| Formula | Space group | Case | Functional | Result |
|---|---|---|---|---|
| MgCd2HgSe4 | #8 | (0 1 0) facet, 8.6 Å thin film | DFT-PBEsol | mean nearest-neighbour (NN) spacing 2.569 Å; film thickness (nucleus to nucleus) 6.966 Å; minimum nearest-neighbour distance 2.522 Å |
| 2H-WTe2 | - | 2D slab, 3 monolayers | rev-vdW-DF2 | mean nearest-neighbour (NN) spacing 2.742 Å; geometric thickness (center to center of the outermost atoms) 17.78 Å; average layer spacing d_avg 7.068 Å |
| TiAlO3 | #161 | (11-20) facet, 4.9 Å thin film | DFT (LDA) | mean nearest-neighbour (NN) spacing 1.828 Å; film thickness (nucleus to nucleus) 3.991 Å; minimum nearest-neighbour distance 1.779 Å |
| GeSb2Se4 | R3m | sheet, 1 layer | rev-vdW-DF2 | mean nearest-neighbour (NN) spacing 2.784 Å; geometric thickness (center to center of the outermost atoms) 10.53 Å; lattice parameter a 3.992 Å |
| Pb2SSe | #166 | (11-20) facet, 4.3 Å thin film | DFT-PBE | mean nearest-neighbour (NN) spacing 2.758 Å; film thickness (nucleus to nucleus) 1.985 Å; minimum nearest-neighbour distance 2.726 Å |
| TiSiO4 | #65 | (1 0 0) facet, 9.4 Å thin film | DFT-PBE | mean nearest-neighbour (NN) spacing 1.790 Å; film thickness (nucleus to nucleus) 8.772 Å; minimum nearest-neighbour distance 1.699 Å |
| MgZn4Te5 | #160 | (11-20) facet, 6.6 Å thin film | DFT-PBE | mean nearest-neighbour (NN) spacing 2.645 Å; film thickness (nucleus to nucleus) 4.992 Å; minimum nearest-neighbour distance 2.611 Å |
| Zr3TiN2 | #38 | (0 1 0) facet, 7.7 Å thin film | DFT-PBE | mean nearest-neighbour (NN) spacing 2.171 Å; film thickness (nucleus to nucleus) 6.615 Å; minimum nearest-neighbour distance 2.106 Å |
| InAlS3 | R-3 | (10-10) surface, 5.5 Å film | DFT-PBE | mean nearest-neighbour (NN) spacing 2.273 Å; film thickness (nucleus to nucleus) 6.226 Å; minimum nearest-neighbour distance 2.174 Å |
| double hexagonal close-packed La | - | (0001) facet, 15.2 Å thin film | DFT-PBE | mean nearest-neighbour (NN) spacing 3.651 Å; film thickness (nucleus to nucleus) 11.88 Å; minimum nearest-neighbour distance 3.629 Å |
| demicheleite-(I) (BiSI) | - | (0 1 0) facet, 4.2 Å thin film | DFT-r2SCAN | mean nearest-neighbour (NN) spacing 2.730 Å; film thickness (nucleus to nucleus) 3.372 Å; minimum nearest-neighbour distance 2.527 Å |
| CuPt-ordered InAlP2 | #160 | (11-20) facet, 10.1 Å thin film | DFT-PBE | mean nearest-neighbour (NN) spacing 2.411 Å; film thickness (nucleus to nucleus) 8.791 Å; minimum nearest-neighbour distance 2.344 Å |